Computed values

Crystal & System & Method & Remark & Result \\
\hline
interstitial O in a stack with an a-Al2O3 dielectric and Ru(0001) top and bottom electrodes & separation of 1.4 Å from the electrode's top atomic plane facing interface 2, areal concentration 10.5×10¹³ cm⁻² & r²SCAN & one site in one model; not checked against measurements & defect formation energy at the electrode Fermi level, referenced to O2 molecules -3.15 eV \\
nitrogen vacancy in an O-excess (4.8 nm⁻²) stack of amorphous HfO2 between TaN(001) electrodes & in the interfacial atomic layer of the electrode at interface 1, 1 Hf and 5 Ta nearest neighbours, areal density 8.0×10¹³ cm⁻² & HSE06 & one site in one model; includes a wider rearrangement of the stack; not checked against measurements & defect formation energy at the electrode Fermi level, referenced to N2 molecules 2.08 eV \\
Mo(110)/m-HfO2(010)/Mo(110) stack with an interstitial H & embedded 3.2 Å in the electrode at interface 1, 9.4×10¹³ cm⁻² & LAK & one site in one model; not checked against measurements & defect formation energy at the electrode Fermi level, referenced to H2 molecules 0.50 eV \\
Al on W's site in a stack of monoclinic HfO2(010) between W(110) electrodes & in the interfacial atomic layer of the electrode at interface 1, 2 O and 8 W nearest neighbours, areal density 9.4×10¹³ cm⁻² & HSE06 & one site in one model; includes another atom's leaving its site; includes a wider rearrangement of the stack; a hybrid's energy for a metal is a doubtful reference; not checked against measurements & formation energy at the electrode's Fermi level (against fcc Al and bcc W) -1.37 eV \\